Q: What does PET-OMat-S (machine-learned potential) give for Sc$_3$Zr$_2$TiCo$_6$ [Cmmm] ((001) biaxial strain, ε = +2.4%)?
A: The strain energy per atom is 11.36 meV per atom and the average in-plane stress (tensile positive) is 4.859 GPa.

Q: What does r2SCAN+SOC give for moncheite (PtTe$_2$) (uniaxial strain ε = -0.5% along [11$\bar{2}$0])?
A: The mean density of states in a window of roughly ±0.2 eV centred on E$_F$ is 0.386 states/eV per atom, the average v$_F$ is 4.837 10⁵ m/s, the strain energy per atom is 0.196 meV per atom and the uniaxial normal stress (compression negative) is -0.515 GPa.

Q: What does HISS give for Hf2ZrAg [P4/mmm] (on the lattice of Hf2NbAg) (remark: doubtful: it relaxed to a cell whose proportions differ from the given one's by over 8%)?
A: The mean density of states in a window of roughly ±0.2 eV centred on E$_F$ is 0.675 states/eV per atom and the average v$_F$ is 3.596 10⁵ m/s.

Task: estimate the r2SCANh result for In$_2$Ga$_3$Sb$_5$ [I$\bar{4}$m2].
Answer: calculated smallest direct gap 0.586 eV
Experiment gives Ga0.6In0.4Sb (alloy, F-43m) a band gap of 0.4 eV (polycrystal, 300 K, electrical and optical).